formula	space group	case	method	remark	result
added Cu atom in a-MoN	-	geometry-optimized from the largest cavities, site average	PBEsol on r2SCAN geometries	not checked against measurements; a learned potential made the glass	solution energy (against bulk Cu) 0.71 eV
gaseous c-C4H2F4	-	name: 3,3,4,4-tetrafluorocyclobutene	ωB97M-V without VV10//ωB97X-D3(BJ)	-	dipole moment 3.44 D; mean static electronic polarizability 7.18 Å³
Ge	-	H at an interstitial site next to H at an interstitial site, at the measured lattice, charge 0, Cs symmetry, local vibrational mode: the highest of 4, mainly a stretch of H-H	RPBE	the cell may be too small	harmonic wavenumber (64-site cell, one k-point) 3915 cm-1
amorphous SiBCN with 8% H (modelled as Si28B24N54C8H10)	-	one Ne atom, at one cell's bottleneck, in a ring of 7 Si, 2 B and 9 N atoms, centred 1.73 Å from the nearest atom of the undisturbed glass, closest contact Ne to H 1.84 Å	r2SCAN+rVV10	the glass is a bond-switching model; the top is approximate, as no saddle converged	length of the hop over the barrier 4.7 Å; largest net move of an atom of the glass in the hop over the barrier 0.1 Å; barrier of that single hop from its shallower side (at coarser settings) 0.02 eV; barrier of that single hop from its deeper side (at coarser settings) 0.28 eV
gas-phase reaction GeF(OH)3 → GeF(OH)2 + OH	-	-	r2SCAN-D4//PBE0-D3(BJ)	not checked against measurements	bond dissociation enthalpy at 298 K 413.6 kJ/mol
CsCl-type LuPd	Pm-3m	-	r2SCAN	not checked against measurements	share of the projected density of states at the Fermi level (Lu s orbitals) 9 %; share of the projected density of states at the Fermi level (Lu p orbitals) 4 %; share of the projected density of states at the Fermi level (Lu d orbitals) 55 %; share of the projected density of states at the Fermi level (Pd s orbitals) 5 %; share of the projected density of states at the Fermi level (Pd p orbitals) 7 %; share of the projected density of states at the Fermi level (Pd d orbitals) 19 %
hydroxylated bixbyite Y2O3(111), with 3.1 bridging OH per nm²	-	C atom (in C6H6N; bonded to H and 2 C; C-C 1.38 to 1.40 Å; one of 2 alike) of the adsorbed product of the step OH* + aniline → NHPh* + H2O, coverage 0.52 per nm²	r2SCAN ΔSCF on r2SCAN+rVV10 geometries	not checked against measurements; the product may have lower forms	core-level C 1s binding-energy shift (relative to C bonded to H and 2 C in gaseous aniline, 1.39 and 1.40 Å from its heavy neighbours) -0.91 eV; initial-state part of the C 1s shift (relative to C bonded to H and 2 C in gaseous aniline, 1.39 and 1.40 Å from its heavy neighbours) 0.21 eV; final-state (screening) part of the C 1s shift (relative to C bonded to H and 2 C in gaseous aniline, 1.39 and 1.40 Å from its heavy neighbours) -1.12 eV
an O vacancy in amorphous In-Ga-Zn oxide (In:Ga:Zn = 2:3:1)	-	174-atom sample no. 8	HSE06 (relaxed in HSE06)	a learned potential made the glass; not checked against measurements; the RPA puts such levels lower in energy; corrected for the glass's own relaxation	transition level below conduction band (+2/0, between each charge's most stable site) -0.02 eV
gaseous FeCl2(CO)3	-	name: tricarbonyldichloroiron	binary-encounter-Bethe (BEB) theory on Hartree-Fock orbitals with an ωB97M-V threshold	not checked against measurements; Hartree-Fock's electronic state may differ from DFT's; a ground state's spin is unsure	peak total electron-impact ionization cross section 16.4 Å²; electron energy at the peak of the ionization cross section 86 eV
clean Rh(111) surface	-	surface Rh atom (bonded to 9 Rh, and to O of the adsorbate; level with the adsorbate-free surface's top heavy atom) beside intact adsorbed dicobalt hexacarbonyl tert-butylacetylene, adsorbed at a surface density of 1.01 × 10¹⁴ per cm²	PBEsol ΔSCF on r2SCAN+rVV10 geometries	its lab check passed, but had no case like this; at best metastable, as a reacted form is lower	core-level Rh 3d5/2 binding energy (from the Fermi level, calibrated to one measured line) 306.86 eV; core-level Rh 3d5/2 binding-energy shift (relative to the substrate's own line) -0.36 eV
vapor-phase SiCl₂ insertion into a bond of TiI₄ producing Ti(SiCl₂I)I₃	-	-	ωB97M-V//ωB97X-D3(BJ)	this method missed its lab check on transition metals' reaction enthalpies; a species has a lower, rearranged form	reaction enthalpy at 298 K -76.7 kJ/mol; Gibbs energy of reaction at 100 °C and 1 bar -15.7 kJ/mol; Gibbs energy of reaction at 200 °C and 1 bar 1.8 kJ/mol; Gibbs energy of reaction at 300 °C and 1 bar 19.3 kJ/mol; Gibbs energy of reaction at 400 °C and 1 bar 36.7 kJ/mol
the gas-phase reaction RhH(PF3)4 → RhH(PF3)3 + PF3	-	-	ωB97M-V//PBE0-D3(BJ)	not checked against measurements	reaction enthalpy at 298 K 123.5 kJ/mol
gaseous CHF=CF	-	name: 1,2-difluorovinyl radical	ωB97M-V without VV10//ωB97X-D3(BJ)	not checked against measurements	mean static electronic polarizability 4.11 Å³
oxygen vacancy in amorphous indium–gallium oxide (In:Ga atomic ratio 1:2)	-	mean of 4 O sites, each with 2 In + 2 Ga nearest neighbours	HSE06	a learned potential made the glass; not checked against measurements; the RPA puts such levels lower in energy; some of its traps are shallow in r2SCAN, and may ionise in a larger cell	transition level below conduction band (+2/0) 0.06 eV; transition level below conduction band (+2/0, after any downhill hop at each charge) -0.01 eV
monoclinic HfO2(010) between W(110) electrodes with 5.6 more O per nm²	-	added Cl atom (bonded to 2 W at 2.57 to 2.58 Å and 2 Hf at 2.74 to 2.96 Å; 2.1 Å into the monoclinic HfO2(010) from the electrode's outer plane) at Cl on O's site (2.1 Å into the monoclinic HfO2(010) from the electrode's outer plane) in a stack	LAK ΔSCF on r2SCAN geometries	atoms' shifts narrowly missed their lab check; one small model of the interface; includes a wider rearrangement of the stack; atoms move off their sites; the oxide's binding energies are probably too high	core-level Cl 2p3/2 binding energy (from the Fermi level, calibrated to one measured line) 200.00 eV
gas-phase bond fission of SiBrI yielding SiBr + I	-	-	PBE0-D3(BJ)//ωB97X-D3(BJ)	not checked against measurements	bond dissociation energy at 0 K 2.94 eV